Computed values

Q: What does r2SCAN meta-GGA give for calcium pyrotantalate (Ca2Ta2O7) in No. 2 (with the lattice vectors of Ca2V2O7)?
A: The lowest ω_opt(Γ) (< 0 if imaginary) is 50.02 cm⁻¹, the orientationally averaged electronic relative permittivity εr,∞ is 3.534 and the directionally averaged long-wavelength refractive index is 1.880.

Task: estimate the DFT (PBEsol) result for AlBN2 in No. 115 (-1% isotropic strain within the (001) plane).
Answer: lowest ω_opt(Γ) (< 0 if imaginary) 225.0 cm⁻¹, lattice thermal conductivity (κxx + κyy + κzz)/3 at 300 K 143.0 W m-1 K-1, κ_lat ⊥ c at 300 K 166.8 W m-1 K-1, lattice contribution to the c-axis thermal conductivity at 300 K 95.29 W m-1 K-1 and isotopically pure lattice thermal conductivity κ_pure at 300 K, averaged over x, y and z 146.6 W m-1 K-1

Task: estimate the r2SCAN+SOC result for CaAuAl in P4/nmm.
Answer: density of states within about 0.2 eV of the Fermi energy 0.478 states/eV per atom

Task: estimate the SevenNet-0 (machine-learned potential) result for RbKSe in No. 216.
Answer: vL (polycrystal) 2.928 km s⁻¹, transverse elastic wave velocity in the polycrystal 1.456 km s⁻¹ and θD^el 140.1 K

Task: estimate the HISS result for InCu2BaS4 in No. 23.
Answer: density of states within about 0.2 eV of the Fermi energy 0.346 states/eV per atom

Task: estimate the DFT (PBEsol) result for Ga4CaBaO8 in No. 44 (P = 15 GPa) (remark: without LO-TO splitting).
Answer: highest-frequency Γ mode without LO–TO splitting 812 cm⁻¹

Task: estimate the HSE06 hybrid DFT result for CaRuSn in P4/nmm.
Answer: elastic constant C33 84.54 GPa, elastic constant C44 20.12 GPa, Poisson's ratio (Voigt–Reuss–Hill average) 0.254, vL (polycrystal) 4.241 km s⁻¹, transverse elastic wave velocity in the polycrystal 2.436 km s⁻¹ and θD^el 280.0 K

Q: What does rVV10 give for MoTaS3Te in No. 156 (+2% biaxial strain in (0001), no Poisson relaxation) (remark: without LO-TO splitting)?
A: The highest-frequency Γ mode without LO–TO splitting is 400 cm⁻¹.

Q: What does DFT (PBEsol) give for W2RhCu in I4/mmm?
A: The cell volume per atom is 14.1 Å³/atom.

Task: estimate the DFT (PBEsol) result for Ga2BP3 in No. 119 (with the lattice vectors of Al2BP3).
Answer: calculated energy gap 0.60 eV

Q: What does rVV10 give for germanium diselenide (GeSe2) in No. 122 (+3% isotropic strain within the (110) plane) (remark: doubtful: it relaxed to a cell whose proportions differ from the given one's by over 8%)?
A: The energy relative to the unstrained structure is 6.828 meV/atom and the mean in-plane stress (negative in compression) is 1.306 GPa.

Task: estimate the HSE06 hybrid DFT result for RuTiTe in No. 216 (with the lattice vectors of TiFeTe).
Answer: calculated energy gap 1.71 eV

Task: estimate the DFT (PBEsol) result for Ag3Ca2 in No. 164.
Answer: density of states within about 0.2 eV of the Fermi energy 0.524 states/eV per atom, directionally averaged bare plasma frequency 4.811 eV, Drude plasma frequency for light polarized in the basal plane 4.928 eV, free-carrier plasma energy in the c direction 4.569 eV, mean ρ0 × λ over crystal directions 14.56 10⁻¹⁶ Ω m² and resistivity–mean free path product in the basal plane 14.36 10⁻¹⁶ Ω m²

Task: estimate the r2SCAN+D3(BJ) result for AgPt4 in No. 87.
Answer: density of states within about 0.2 eV of the Fermi energy 1.094 states/eV per atom

Task: estimate the r2SCAN+D3(BJ) result for Li3K2I5 in No. 12 ([001]–[010] shear strain: +5.4%).
Answer: energy relative to the unstrained structure 2.601 meV/atom and tangential stress 0.458 GPa

Task: estimate the DFT-LDA result for TaMo2VS8 in No. 25.
Answer: density of states within about 0.4 eV of the Fermi energy 0.532 states/eV per atom